Computed values

Bi3SbS2Te3Se in Cm by HSE06+D3(BJ) (remark: doubtful: it includes the strain energy of another functional's geometry) → energy of mixing from Bi3SbS2Te4 and Bi3SbS2Se4 in the Cm structure 7.744 meV/atom